Computed values

Calculations on the bilayer with HfSe2 below and ZrSSe above, AbC AcB stacking, ZrSSe layered Se-Zr-S from the bottom (stacking order: bottom → top, anions: uppercase, in-plane lattices: strained to match) with LDA (remark: not checked against measurements; rough, as the gap is nearly or fully closed) yield a vacuum-aligned VBM (upper-side vacuum) of -5.435 eV and an energy of the conduction band bottom with the top-side vacuum level set to zero of -5.386 eV.
With HSE06, we obtain for the Li_Mg–Vac_O pair in periclase (magnesia) (charge 0, spin 1/2, about C4v symmetry, nucleus: Li with 5 O at 1.98 to 2.16 Å, part of the defect, 4.46 Å from the atom with the most spin) a ⁷Li isotropic hyperfine coupling constant of 6.47 MHz, a ⁷Li dipolar hyperfine coupling T (A∥ = a_iso + 2T) of 1.80 MHz, a CQ(⁷Li) of -0.05 MHz, a spin density integrated over the atom's Voronoi cell of 0.080 electrons, a s-orbital spin population in the atom's PAW sphere of 0.001 electrons and a p-projected spin magnetization within the atom's PAW sphere of 0.002 electrons.
Calculations on an N atom (in C5H16NSi, which has no bond to the surface; bonded to H, 2 C and Si; donating an H bond to O) of reacted SiMe3(NMe2) (turned into C5H16NSi (with H from the slab, with no bond to the surface)) on GaN(0001), with OH on three in four of the top Ga atoms and H2O on the rest (coverage 0.95 per nm²) with r2SCAN ΔSCF on r2SCAN+rVV10 geometries (remark: its lab check passed, but had no case like this; the slab has an unscreened polarization field; the surface is metastable, as it has a lower form; other products may be lower) yield a final-state term of ΔEB(N 1s) relative to the substrate peak of 1.70 eV.
With r2SCAN+rVV10, we obtain for the band of the wag of AsH2 bonded to Si (mixed with the antisymmetric Si-C stretch of CH bonded to three Si; skeletal bend at CH bonded to three Si; one mode per cell) at the reacting site after the step AsH3(g) → AsH2* + H* (at the two atoms of one dimer (bare Si and bare C)) on clean, 2×1-reconstructed (001) face of silicon (2.4 nm² supercell) (remark: the product may have lower forms; less sure, as it couples to atoms that were held) a participation of the named motion in the band of 44 %.